Simulation summary

Within r2SCAN+U, triclinic CuMn5P6O24 [P1] is found to have a number of electrons in occupied 3d states per Cu atom of 9.1, a centre of gravity of the occupied Cu 3d states with respect to the top of the valence band of -3.28 eV, a number of electrons in occupied 3d states per Mn atom of 4.9, a centre of gravity of the occupied Mn 3d states with respect to the top of the valence band of -3.86 eV, a number of electrons in occupied 3p states per P atom of 1.0 and a centre of gravity of the occupied P 3p states with respect to the top of the valence band of -5.89 eV. Within r2SCAN+U, NiCoGeO4 [P4122] is found to have a hole effective mass in the ab plane of 4.6 m₀ and a hole effective mass along [001] of 1.6 m₀. Within r2SCAN+rVV10, Ag2HgSnTe3S [Cm] is found to have a G of 12.6 GPa, a Young's modulus (Y) of 34.3 GPa, a Poisson's ratio ν of 0.36, a volumetric mass density of 6.44 g/cc, a bulk modulus of 39.7 GPa and a universal anisotropy index A^U of 1.2. triclinic CdGe2O5 [P-1] was studied in r2SCAN meta-GGA, where its ∂E_g/∂p equals 54.4 meV/GPa, its calculated bandgap volume deformation potential α_V equals -6.68 eV, its calculated volume deformation potential of the minimum direct band gap equals -7.75 eV and its bulk modulus equals 123 GPa. cubic Mg2La6N [Fm-3m] was studied in r2SCAN meta-GGA, where its first-neighbor distance r(La–N) equals 2.49 Å and its first-neighbor distance r(La–Mg) equals 3.69 Å. rhombohedral InZn2Pd4Ca [R-3m] was studied in r2SCAN meta-GGA, where its unscreened Drude plasma energy equals 6.16 eV, its minimum Drude plasma frequency over polarization directions equals 5.38 eV, its lowest-energy plasmon equals 11.17 eV, its plasmonic FOM (−Re ε/Im ε) at 633 nm equals 0.73, its solar absorptance of an opaque sample equals 33 % and its T_vis of a 10 nm film equals 43 %. tetragonal NbZr2HfO [P4/mmm] was studied in r2SCAN meta-GGA, where its imaginary part of the interband dielectric function at 0.5 eV equals 38, its imaginary part of the interband dielectric function at 0.75 eV equals 46, its imaginary part of the interband dielectric function at 1 eV equals 47, its imaginary part of the interband dielectric function at 1.25 eV equals 44, its imaginary part of the interband dielectric function at 1.5 eV equals 29 and its imaginary part of the interband dielectric function at 2 eV equals 23. Within r2SCAN+rVV10, tetragonal InBa5I4 [I4/m] is found to have an intensity reflection coefficient at 450 nm of 19 %, an intensity reflection coefficient at 550 nm of 27 %, an intensity reflection coefficient at 633 nm of 29 % and an intensity reflection coefficient at 650 nm of 30 %. orthorhombic In4Pd5Ba2 [Fmmm] was studied in r2SCAN meta-GGA, where its V_zz(Ba) equals -5.63 ×10²¹ V/m², its Ba quadrupolar asymmetry parameter η_Q equals 0.98, its absolute value of the nuclear quadrupole coupling constant of barium equals 32.1 MHz, its highest Ba NQR frequency equals 18.4 MHz, its V_zz(In) equals -13.4 ×10²¹ V/m² and its In quadrupolar asymmetry parameter η_Q equals 0.37. Within HSE06 hybrid DFT, orthorhombic Rh2PtCdO6 [Cmmm] is found to have a calculated E_g of 0.0 eV. orthorhombic AlHg2CsSe4 [I222] was studied in r2SCAN+rVV10, where its hole effective mass along the b axis equals 1.4 m₀, its a-axis hole mass m_h,a equals 2.4 m₀ and its hole effective mass along [001] equals 4.4 m₀. Within r2SCAN shifted to the HSE06 gap, townendite (ZrNa8Si6O18) is found to have an ordinary refractive index at 589 nm of 1.60 and a n (E ∥ c, λ = 589 nm) of 1.61.